Calculated properties

CrB-type YGe, biaxially strained by -1.6% in the (001) plane by HSEsol -> calculated Eg 0.0 eV [measured: unstrained YGe (Cmcm): band gap 0 eV (metallic, no gap)]
CdRb₂O₂ in I4/mmm, No. 139 by TM -> calculated Eg 1.6 eV